Computed values

Task: estimate the r2SCAN+rVV10 result for a Co2FeAl(110)/BP(110) stack (remark: this method failed a lab check: work of separation).
Answer: work of separation 2.94 J/m2

Task: estimate the r2SCAN+rVV10 result for Fd-3m YNi2(111) on Fm-3m SrCl2(111) (remark: this method failed a lab check: work of separation).
Answer: work of separation 0.851 J/m2

Task: estimate the r2SCAN+rVV10 with HSE06 band edges result for a NiTe2(0001)/HgF2(111) stack (remark: this method failed a lab check: a barrier's change between two metals on one substrate).
Answer: Schottky barrier to the conduction band 0.00563 eV and Schottky barrier to the valence band 2.48 eV

Q: What does r2SCAN+rVV10 give for a Co2Si(100)/CuAlTe2(110) stack (remark: this method failed a lab check: work of separation)?
A: The work of separation is 2.32 J/m2.

Q: What does r2SCAN+rVV10 with HSE06 band edges give for Sn(100) on ThO2(111) (fluorite structure)?
A: The Schottky barrier to the conduction band is 2.37 eV.

Task: estimate the DFT-PBEsol result for the (021) facet of Ti3P (Pnma, #62).
Answer: work function Φ 3.69 eV

Task: estimate the r2SCAN+rVV10 result for Pbam Ca2SnO4(101) on F-43m SiGe(110).
Answer: work of separation 1.58 J/m2, shortest interatomic distance across the interface 1.62 angstrom and interfacial dipole shift -2.06 eV

Q: What does r2SCAN+rVV10 with HSE06 band edges give for P63mc GaN(10-10) on R-3m MgCN2(01-12), fit 2?
A: The valence-band edge of GaN above that of MgCN2 is 0.390 eV and the conduction-band edge of GaN above that of MgCN2 is -1.44 eV.

Q: What does HSE06 + SOC give for the interface of Ga0.6875In0.3125P with ZnTe0.25Se0.75, coherently strained to (110)-oriented Ge?
A: The valence-band edge of Ga0.6875In0.3125P above that of ZnTe0.25Se0.75 is 0.0310 eV, the theoretical band gap of Ga0.6875In0.3125P is 1.93 eV and the theoretical band gap of ZnTe0.25Se0.75 is 1.95 eV.

Task: estimate the r2SCAN+rVV10 result for Co(0001) on Sr-ended SrZrO3(101) (orthorhombic perovskite structure).
Answer: film–substrate separation 2.52 angstrom

Task: estimate the r2SCAN+rVV10 result for Re(0001) bonded to WO3(−101) (remark: this method failed a lab check: a work of adhesion's change between two substrates).
Answer: work of separation 1.10 J/m2, work of adhesion (capped at twice the metal surface energy) 1.10 J/m2 and contact angle θ 131 deg

Task: estimate the r2SCAN+rVV10 with HSE06 band edges result for LiBr(110) on Mg2Sn(110).
Answer: valence-band edge of LiBr above that of Mg2Sn -4.42 eV and conduction-band edge of LiBr above that of Mg2Sn 1.67 eV

Q: What does hybrid DFT (HSE06) give for InGaTeO6 (P321, #150)?
A: The theoretical band gap is 3.63 eV.

Task: estimate the a dielectric-dependent hybrid + SOC result for PbTiO3/SrSnO3 on PrScO3(001) (remark: this method failed a lab check: barrier for electrons).
Answer: conduction-band edge of SrSnO3 above that of PbTiO3 0.247 eV

Q: What does r2SCAN+rVV10 give for a VN(100)/ScAlCO(10-11) stack (remark: this method failed a lab check: work of separation)?
A: The work of separation is 1.68 J/m2.

Task: estimate the r2SCAN+rVV10 result for a BaSnF6(10-10)/Si(100) stack.
Answer: work of separation 0.462 J/m2, shortest interatomic distance across the interface 1.78 angstrom and interfacial dipole shift -0.982 eV